orthorhombic Cu2Mg3NiY6 (Cmmm, no. 65), under biaxial strain of -1% in the (010) plane by PET-OMat-S (machine-learned potential) => softest optical mode frequency at q = 0 (negative if unstable) 68.54 1/cm